DFT results

vdW-DF predicts that a neutral Te monovacancy (site 6 of 6) in monoclinic magnesium cadmium mercury telluride MgCd4HgTe6 (Cm) (36-atom host supercell, chemical potentials taken from the elemental phases) (remark: doubtful: it includes the strain energy of another functional's geometry) has a formation energy E_f of 1.25 eV.
optB88-vdW predicts that neutral antisite Pd on the Bi sublattice in cubic Bi-Pd compound Bi2Pd (Fm-3m) (24-site supercell, μ_Pd at the Pd-rich limit) has a formation energy E_f of 0.81 eV.
PBEsol gives a neutral Pd monovacancy in monoclinic Ca-Mg-Pd compound CaMg11Pd (C2/m) (52-atom host supercell, chemical potentials taken from the elemental phases) a formation energy E_f of 2.31 eV.
LDA gives a neutral Pb vacancy (next to 4 Se and 2 Te) in Pb6SSe2Te3 (P1) (24-atom cell, from the pure elements) (remark: doubtful: it includes the strain energy of another functional's geometry) a formation energy E_f of 2.00 eV.